Calculated properties

[r2SCAN with HSE06 band edges] RbMoO3(IO3) (space group Pna21), Ta on Mo's site, in equilibrium with the phases into which the crystal would decompose: midgap formation energy = 0.99 eV
[r2SCAN with HSE06 band edges] BiB3O6 (space group Pca21, orthorhombic), B self-interstitial (B_i), at the chemical potential limit most favorable to the defect (remark: further charges may be stable): midgap formation energy = 2.72 eV
[r2SCAN with HSE06 band edges] CrVO4-type InPO4, Al-for-In substitution (AlIn), at the chemical potential limit most favorable to the defect: midgap formation energy = 0.84 eV
[r2SCAN with HSE06 band edges] bixbyite In2O3, Se-for-O substitution (SeO), at the chemical potential limit most favorable to the defect (remark: further charges may be stable): midgap formation energy = 1.81 eV
[r2SCAN+rVV10 with HSE06 band edges] HgGa4As4Se (space group R3m, rhombohedral), Mn-for-Ga substitution (MnGa), 3a position (0, 0, 0.8), optimal growth conditions for forming this defect: midgap formation energy = 1.11 eV
[r2SCAN with HSE06 band edges] HfTiO4 (space group P2/c, monoclinic), Nb-for-Hf substitution (NbHf), at the chemical potential limit most favorable to the defect (remark: further charges may be stable): midgap formation energy = -0.62 eV
[r2SCAN with HSE06 band edges] BaSr3O4 (space group Cmmm), Cl on O's site, site 4i at 0 0.26 0, in the growth that favours it most (remark: further charges may be stable): midgap formation energy = -0.03 eV
[r2SCAN with HSE06 band edges] GeSi3O8 (space group P3221, trigonal), Al-for-Si substitution (AlSi), Wyckoff 6c, x = 0.23, y = 0.5, z = 0.68, in the chemical potential limit that most favors the defect (remark: further charges may be stable): midgap formation energy = 0.80 eV
[r2SCAN with HSE06 band edges] Y3TaO7 (space group C2221, orthorhombic), W-for-Ta substitution (WTa), at the chemical potential limit most favorable to the defect (remark: further charges may be stable): midgap formation energy = -0.30 eV
[r2SCAN with HSE06 band edges] Mg2(SeO3)F2 (space group Pnma, orthorhombic), F-on-O antisite (FO), Wyckoff 4c, x = 0.16, y = 0.25, z = 0.1, in the chemical potential limit that most favors the defect: midgap formation energy = 1.22 eV
[r2SCAN with HSE06 band edges] HfZrO4 (space group P21, monoclinic), Al-for-Hf substitution (AlHf), at the chemical potential limit most favorable to the defect (remark: further charges may be stable): midgap formation energy = 0.90 eV
[r2SCAN with HSE06 band edges] Sr2GaTaO6 (space group I4/m, tetragonal), W-for-Ta substitution (WTa), at the chemical potential limit most favorable to the defect (remark: further charges may be stable): midgap formation energy = -0.52 eV
[r2SCAN with HSE06 band edges] NaBa4Sb3O12 (space group Im-3m, cubic), K-for-Ba substitution (KBa), at the chemical potential limit most favorable to the defect (remark: further charges may be stable): midgap formation energy = 0.73 eV
[r2SCAN with HSE06 band edges] ScTiSbO6 (space group P-31c), Nb on Ti's site, in the growth that favours it most: midgap formation energy = -0.06 eV
[r2SCAN with HSE06 band edges] SrTiN2 (space group P4/nmm, tetragonal), Nb-for-Ti substitution (NbTi), at the chemical potential limit most favorable to the defect (remark: further charges may be stable): midgap formation energy = -0.86 eV
[r2SCAN with HSE06 band edges] garnet-type Ca3Zn3Te2O12, Al-for-Zn substitution (AlZn), at the chemical potential limit most favorable to the defect (remark: further charges may be stable): midgap formation energy = -0.60 eV
[r2SCAN with HSE06 band edges] ilmenite-type ZnSnO3 (space group R-3), Al on Zn's site, in the growth that favours it most (remark: further charges may be stable): midgap formation energy = -0.74 eV
[r2SCAN+rVV10 with HSE06 band edges] Ba4O3 (space group P-43m), S on O's site, in the growth that favours it most: midgap formation energy = 0.78 eV
[r2SCAN+rVV10 with HSE06 band edges] α-TiNI (space group Pmmn), Nb on Ti's site, in equilibrium with the phases into which the crystal would decompose (remark: further charges may be stable): midgap formation energy = -0.37 eV
[r2SCAN with HSE06 band edges] ScGeSbO6 (space group P42nm, tetragonal), Al-for-Ge substitution (AlGe), at the chemical potential limit most favorable to the defect (remark: further charges may be stable): midgap formation energy = 0.57 eV
[r2SCAN with HSE06 band edges] orthorhombic cordierite Mg2Al4Si5O18, Al-on-Si antisite (AlSi), 4a position (0, 0, 0.25), optimal growth conditions for forming this defect (remark: further charges may be stable): midgap formation energy = 0.74 eV
[r2SCAN+rVV10 with HSE06 band edges] SbAsO4 (space group P21/m, monoclinic), vacant O site (VO), Wyckoff 4f, x = 0.18, y = 0.56, z = 0.22, most favourable chemical potentials for this defect (remark: further charges may be stable): midgap formation energy = 0.40 eV
[r2SCAN+rVV10 with HSE06 band edges] Mg(NH3)2Cl2 (space group C2/m, monoclinic), vacant Cl site (VCl), μi fixed by the host's decomposition phases (remark: The perfect crystal gains by a distortion that a defect or a carrier set off in another calculation, so it is probably unstable at 0 K, and these numbers are for the undistorted form): midgap formation energy = 0.68 eV
[r2SCAN with HSE06 band edges] Dy2OS2 (space group P21/c, monoclinic), O-on-S antisite (OS), 4e site at (0.18, 0.63, 0.58), most favorable growth conditions for the defect: midgap formation energy = 1.43 eV
[r2SCAN with HSE06 band edges] BaMgAsF (space group P4/nmm, tetragonal), Mg-on-Ba antisite (MgBa), at the chemical potential limit most favorable to the defect: midgap formation energy = 1.18 eV
[r2SCAN with HSE06 band edges] Mg2GeSiN4 (space group Pmn21, orthorhombic), P-for-Si substitution (PSi), at the chemical potential limit most favorable to the defect: midgap formation energy = 0.61 eV
[r2SCAN with HSE06 band edges] Be2Si2As3P (space group C2, monoclinic), Mn-for-Be substitution (MnBe), at the chemical potential limit most favorable to the defect (remark: further charges may be stable): midgap formation energy = 0.66 eV
[r2SCAN+rVV10 with HSE06 band edges] Bi2WO4(TeO3)2 (space group C2/c, monoclinic), Pb-for-Bi substitution (PbBi), at the chemical potential limit most favorable to the defect (remark: further charges may be stable): midgap formation energy = 0.15 eV
[r2SCAN+rVV10 with HSE06 band edges] HgCdTe2 (space group P3m1), Mn on Cd's site, in the growth that favours it most: midgap formation energy = 0.08 eV
[r2SCAN with HSE06 band edges] Ca4PdN2 (space group Cmcm, orthorhombic), P-for-N substitution (PN), at the chemical potential limit most favorable to the defect: midgap formation energy = 1.12 eV
[r2SCAN with HSE06 band edges] BaV2TeO8 (space group P21/c, monoclinic), Te-on-vanadium antisite (Te_V), 4e site at (0.49, 0.16, 0.41), most favorable growth conditions for the defect (remark: further charges may be stable): midgap formation energy = 1.49 eV
[r2SCAN with HSE06 band edges] Na2MgSi5O12 (space group P2/c), Tb on Na's site, site 2f at 0.5 0.46 0.25, in the growth that favours it most (remark: further charges may be stable): midgap formation energy = 0.16 eV